{"formula": "perovskite BaZrS3", "sg": "Pnma", "case": "(001) surface, 10.5 Å film", "xc": "DFT-PBEsol", "remark": "doubtful: a label or description may not fit the structure that was computed", "electron affinity [eV]": 4.81}
{"formula": "Mg3AlBS6", "sg": "Pmn21", "xc": "PBE0", "remark": "doubtful: it includes the strain energy of another functional's geometry", "energy of mixing from Mg3B2S6 and Mg3Al2S6 in the Pnnm structure [meV/atom]": 3.567}